formula, space group, system, functional, remark, effective mass of electrons [mₑ]
Pb7SnS8, Fm-3m, -, DFT-r2SCAN, doubtful: the gap is so narrow that the bands may be inverted, 0.14
cubic Ba3O6W, #225, P = 15 GPa, DFT-HSE06, -, 0.61
monoclinic Br2C4F6Te, #15, P = 4.5 GPa, rev-vdW-DF2, -, 3.06
rhombohedral Ag2Cl6Te, #146, "R3 ordering, 33% unlike pairs", DFT (LDA), doubtful, 0.72